r²SCAN run on W4Mo4Cr (space group Fmmm) finished: resistivity times mean free path along worst axis = 8.87 ×10⁻¹⁶ Ω m²
r²SCAN run on CrPt₆Cu₅ intermetallic (space group Immm, No. 71) finished: shear modulus = 74.0 GPa, Young's modulus = 199 GPa, Poisson ratio = 0.34, density = 15.7 g/cm³, hydrostatic bulk modulus = 211 GPa, universal anisotropy index = 0.81
r²SCAN run on calcium scandium tantalum oxide (Ca₂ScTaO₆) (space group P2₁/m, No. 11) finished: r2SCAN gap without the coupling = 3.89 eV
r2SCAN+rVV10 run on C₃₂H₂₄Br₄N₈O₁₀Zn (space group P-1, No. 2) finished: electrons per atom (filled shells, N 2p) = 3.4, band centre from the valence band top (filled shells, N 2p) = -3.90 eV, electrons per atom (filled shells, H 1s) = 0.6, band centre from the valence band top (filled shells, H 1s) = -6.20 eV, electrons per atom (filled shells, Br 4p) = 5.0, band centre from the valence band top (filled shells, Br 4p) = -2.37 eV